Calculated properties

Within HSE06, LaAl3Br12 [P3121] is found to have a computed band gap of 4.9 eV.

CrVSe4 [P2/m] was studied in r²SCAN+rVV10, where its states at the Fermi level per eV per atom of its element (Cr 3d) equals 0.48, its states at the Fermi level per eV per atom of its element (V 3d) equals 0.99 and its states at the Fermi level per eV per atom of its element (Se 4p) equals 0.35.

SrSc4Ag5 [P4/mmm] was studied in r2SCAN (remark: metallic, and in good metals electrons carry most of the heat), where its bulk over shear modulus equals 2.57, its longitudinal sound speed equals 4.19 km/s, its transverse sound speed equals 2.12 km/s, its mean sound speed equals 2.38 km/s, its Debye temperature equals 255 K and its minimum lattice thermal conductivity equals 0.61 W/(m K).

LaPt2B [P6222] was studied in r2SCAN, where its electrons per atom (filled shells, La 5d) equals 2.0, its band centre from the Fermi level (filled shells, La 5d) equals -3.44 eV, its electrons per atom (filled shells, La 4f) equals 0.2, its band centre from the Fermi level (filled shells, La 4f) equals -2.90 eV, its electrons per atom (filled shells, Pt 5d) equals 8.8 and its band centre from the Fermi level (filled shells, Pt 5d) equals -3.86 eV.

Within r2SCAN, KCd(CO3)F [P-6c2] is found to have an electrons per atom (filled shells, K 3p) of 6.0, a band centre from the valence band top (filled shells, K 3p) of -11.38 eV, an electrons per atom (filled shells, Cd 4d) of 10, a band centre from the valence band top (filled shells, Cd 4d) of -6.10 eV, an electrons per atom (filled shells, C 2p) of 1.4 and a band centre from the valence band top (filled shells, C 2p) of -5.62 eV.

Within r2SCAN, Ni8In2Sb [C2/m] is found to have a nearest neighbours (Ni–Ni) of 2.43 Å, a nearest neighbours (Ni–Sb) of 2.52 Å and a nearest neighbours (Ni–In) of 2.55 Å.

Within r2SCAN, Sr3La4O9 [R3] is found to have an electron density of states mass of 0.63 m_e, an effective density of conduction states at 300 K of 1.3e+19 per cm³, a distance to the next conduction band of 0.99 eV, a hole mass of 3.5 m_e, a hole density of states mass of 4.1 m_e and an effective density of valence states at 300 K of 2.1e+20 per cm³.

Within r²SCAN+rVV10 shifted to the HSE06 gap, Ba2GaAsO [P21/m] is found to have a refractive index at long wavelengths of 3.25, an electronic permittivity of 10.5, a refractive index at 589 nm of 3.10, a birefringence at long wavelengths of 0.651, a birefringence at 589 nm of 1.029 and an onset of direct absorption at 1 per μm of 0.50 eV.

Within r2SCAN, Sc3IrGa2AlGe2 [Amm2] is found to have a plasma frequency of 2.78 eV, a rms Fermi velocity of 4.43 ×10⁵ m/s, a resistivity times mean free path of 29.4 ×10⁻¹⁶ Ω m², a lowest plasma frequency of 2.65 eV, a highest plasma frequency of 3.02 eV and a resistivity times mean free path along best axis of 21.2 ×10⁻¹⁶ Ω m².

Pd8Ge2Se [C2/m] was studied in r2SCAN, where its absorption of a small sphere in water (400 to 700 nm) equals 18 μm²/μm³ and its absorption of a small sphere in water (700 to 1350 nm) equals 5.9 μm²/μm³.

Ca2FePt4Ge3 [P-4m2] was studied in r2SCAN, where its nearest neighbours (Pt–Ge) equals 2.42 Å, its nearest neighbours (Fe–Pt) equals 2.51 Å and its nearest neighbours (Ca–Pt) equals 3.19 Å.

Na3Li3CrBr8 [C2/m] was studied in r²SCAN+U+rVV10, where its effective density of valence states at 300 K equals 7e+19 per cm³, its distance to the next valence band of its spin equals 1.21 eV and its distance to the valence top of the other spin equals 1.91 eV.

HoNi4P2 [P42/mnm] was studied in r2SCAN, where its bulk modulus equals 186 GPa.

Within r2SCAN, Na2Mn2TiSe6 [C2/m] is found to have a hole mass (along b) of 0.60 m_e, a hole mass (along a) of 0.65 m_e and a hole mass (normal to the ab plane) of 12 m_e.

Within r2SCAN, Co6Al5Ge [Cmmm] is found to have a net moment of 0.0 μB/atom.

NpPN [Cmcm] was studied in r2SCAN, where its sizes of spin moments (with spin-orbit coupling, Np) equals 2.34 μB and its sizes of spin moments (with spin-orbit coupling, N) equals 0.17 μB.

The Mössbauer signal from 119Sn nuclei in Na3Ce3SnS8 [R-3m] was studied in r²SCAN+rVV10, where its isomer shift against CaSnO3 or SnO2 (Sn) equals 1.66 mm/s.

Sr2Ti2O5 [Pbam] was studied in r²SCAN+U, where its mean Bader charge (Sr) equals 1.58 e, its mean Bader charge (Ti) equals 1.91 e and its mean Bader charge (O) equals -1.40 e.

Within r2SCAN, La6CuGa5 [Cmmm] is found to have a field gradient Vzz (Cu) of 0.12 ×10²¹ V/m², a field gradient's asymmetry (Cu) of 0.78, a quadrupole coupling size (Cu) of 0.660 MHz and a highest NQR line (Cu) of 0.362 MHz.

ZrAl2Ge [I4/mmm] was studied in r2SCAN, where its resistivity times mean free path along worst axis equals 16.5 ×10⁻¹⁶ Ω m².

NaAgTiCl6 [P312] was studied in r²SCAN+rVV10 shifted to the HSE06 gap, where its refractive index at 589 nm (across c) equals 2.37 and its refractive index at 589 nm (along c) equals 2.14.

MgCrPuO6 [P-31c] was studied in r²SCAN+U, where its field gradient Vzz (Mg) equals 0.33 ×10²¹ V/m², its field gradient's asymmetry (Mg) equals 0.00, its quadrupole coupling size (Mg) equals 1.57 MHz, its highest NQR line (Mg) equals 0.472 MHz, its field gradient Vzz (Cr) equals 1.32 ×10²¹ V/m² and its field gradient's asymmetry (Cr) equals 0.00.

Y3Mg3IrZn2 [P-62m] was studied in r2SCAN, where its states at Fermi level with spin-orbit coupling equals 1.01 per eV per atom and its cohesive energy with spin-orbit coupling equals 3.37 eV/atom.

Within r²SCAN+rVV10, Rb2Sc2Bi2S [I4/mmm] is found to have a computed band gap of 0.0 eV.